Cd1 Li2 Mg1 N2 (R3m) (using the Li₂MgZnN₂ cell parameters) was studied in DFT-PBEsol, where its lowest ω_opt(Γ) (< 0 if imaginary) equals 172.0 1/cm. Within rVV10, Bi2 Ge1 Sn1 Te5 (R3m) (ε_[11̄00] = +2.4%, uniaxial) is found to have a lowest ω_opt(Γ) (< 0 if imaginary) of 21.45 1/cm. Within DFT-PBEsol, Al4 Ir5 Li1 (P4/mmm) is found to have a lowest ω_opt(Γ) (< 0 if imaginary) of 62.79 1/cm, a phonon-limited in-plane resistivity ρab at 300 K of 3.364 uOhm cm, a phonon-limited electrical resistivity ρc at 300 K of 3.890 uOhm cm, an EPC constant λ of 0.157 and a mean free path of electrons at 300 K of 44.28 nm. Within GFN1-xTB (tight binding), ordered W₀.₇₅Mo₀.₂₅Se₂ (P6̄m2) (remark: doubtful: it relaxed to a cell whose proportions differ from the given one's by over 8%) is found to have a lowest ω_opt(Γ) (< 0 if imaginary) of 14.82 1/cm. Within MACE-MPA-0 (machine-learned potential), Ba2ScBiO6 (Fm-3m) is found to have a lowest ω_opt(Γ) (< 0 if imaginary) of -61.78 1/cm. Within PET-OMAD-S (machine-learned potential), NbRh5 (Cmmm) (+1.2% biaxial strain in the (001) plane) is found to have a lowest ω_opt(Γ) (< 0 if imaginary) of 133.8 1/cm. Ga4N2AsSb (P3m1) was studied in MACE-MPA-0 (machine-learned potential), where its lowest ω_opt(Γ) (< 0 if imaginary) equals 25.22 1/cm. Within MACE-MPA-0 (machine-learned potential), Ag2 Ge1 Hg1 Se4 (I4̄) is found to have a lowest ω_opt(Γ) (< 0 if imaginary) of 16.71 1/cm. Within DFT-r2SCAN, Ge4 Ni2 Ta1 Ti1 (P4mm) (under an applied pressure of 10 GPa) is found to have a lowest ω_opt(Γ) (< 0 if imaginary) of 114.5 1/cm. Cl4 Mo1 O1 Tl1 (C2) (ε_biax = +1.5% in the (100) plane) was studied in r2SCAN+rVV10, where its lowest ω_opt(Γ) (< 0 if imaginary) equals 30.55 1/cm. Within DFT-PBEsol, PbWF6 (Fm-3m) (on the lattice of CaWF6) is found to have a lowest ω_opt(Γ) (< 0 if imaginary) of -133.2 1/cm. Within PET-OMat-S (machine-learned potential), Ag2 Ge1 Pb1 Sr1 (Imm2) (using the SrAg₂GaGe cell parameters) is found to have a lowest ω_opt(Γ) (< 0 if imaginary) of 52.28 1/cm. Within DFT-r2SCAN, In1 O2 Sb1 (R3̄m) is found to have a lowest ω_opt(Γ) (< 0 if imaginary) of 74.27 1/cm. Within PET-MAD-S 1.6 (machine-learned potential), K2 S3 Se1 Si1 Sr1 (P1) is found to have a lowest ω_opt(Γ) (< 0 if imaginary) of 56.62 1/cm. Within DFT-r2SCAN, Fe1 O6 Sr2 Ta1 (Fm3̄m) (remark: not the ground state) is found to have a lowest ω_opt(Γ) (< 0 if imaginary) of -122.9 1/cm. P4 Si3 (P6₃/m) was studied in DFT-r2SCAN, where its lowest ω_opt(Γ) (< 0 if imaginary) equals -146.2 1/cm.